At the harmonic transition-state theory on r2SCAN+rVV10//rev-vdW-DF2 level, the reaction cyclo[C(CCH)CHCHCHCHCH]* → cyclo[C(CCH)CCHCHCHCH]* + H* on Mo(110) precovered with 10.7 O per nm² (1.12 nm² cell) (remark: the same calculation in rev-vdW-DF2 missed its lab check on clean surfaces' barriers; the layer has a lower arrangement that the search missed; the layer rearranges into a higher form than its reference, and a lower one may exist; any barrier to entering the layer is left out) shows a log10 of the reaction probability per collision from the gas (300 °C, if the layer doesn't block it) of 0.0. At the RPBE//r2SCAN+rVV10 level, the reaction H(g) + H* → H2(g) (abstraction by a radical) at a surface C atom on H-covered 4H-SiC(000-1) (0.98 nm² cell) (remark: not checked against measurements) shows an adsorption energy before reaction (negative if bound) of 0.08 eV, a reaction energy (from the separated reactants to the separated products) of -0.33 eV, a reaction energy (from the separated reactants to the adsorbed products, before desorption) of -0.31 eV and a desorption energy of the gaseous product of -0.02 eV.